crystal, case, functional, remark, kt² [%]
La-doped wurtzite Al0.67Sc0.33N with La on 8.33% of cation sites, "0 GPa, Al28Sc16La4N48 quasirandom supercell, single configuration", r2SCAN+rVV10, this method missed its lab check, 16.7
Zn/Zr co-substituted wurtzite Al0.75Sc0.25N with cation-site fractions of 2.08% Zn and 2.08% Zr, "0 GPa, Al34Sc12ZrZnN48 quasirandom supercell, single configuration", r2SCAN+rVV10, this method missed its lab check, 15.6
wurtzite Al0.75Sc0.25N with Be on 8.33% of the cation sites and O on 8.33% of the anion sites, "0 GPa, Al32Sc12Be4N44O4 quasirandom supercell, single configuration", r2SCAN meta-GGA, the same calculation in r2SCAN+rVV10 missed its lab check, 17.0
Li/Nb co-substituted wurtzite GaN with cation-site fractions of 16.7% Li and 16.7% Nb, "0 GPa, Ga32Li8Nb8N48 quasirandom supercell, single configuration", r2SCAN+rVV10, "not checked against measurements; the gap is narrow, which makes responses unsure", 3.9
wurtzite GaN with La on 8.33% of the cation sites, "(0001) film at +1% biaxial strain, one quasi-random Ga44La4N48 cell", DFT-LDA, not checked against measurements, 3.2
Sc-doped wurtzite AlN with Sc on 16.7% of cation sites, "0 GPa, Al40Sc8N48 quasirandom supercell, single configuration", DFT (PBEsol), the same calculation in r2SCAN+rVV10 missed its lab check, 13.8
La-doped wurtzite Al0.75Sc0.25N with La on 8.33% of cation sites, "(0001) film, equibiaxial strain +2%, one SQS realization, cell contents Al32Sc12La4N48", r2SCAN meta-GGA, the same calculation in r2SCAN+rVV10 missed its lab check, 20.2
wurtzite AlN with Sr on 4.17% of the cation sites and Ti on 4.17% of the cation sites, "stress-free, one quasi-random Al44Sr2Ti2N48 cell", r2SCAN+rVV10, this method missed its lab check, 7.7